Formula	Case	Method	Remark	Segregation energy relative to the slab center (negative = favorable) [eV per Ti]
vacuum-separated HfO2 (-111) slab containing 6 cation layers and constructed from the monoclinic structure (space group P21/c)	with 2 H2O taken up on each face, doped with 1 Ti for Hf per 44 Å² cell, dopants in the second cation layer	PBEsol on r²SCAN+rVV10 geometries	the same calculation in r2SCAN+rVV10 missed its lab check	-0.004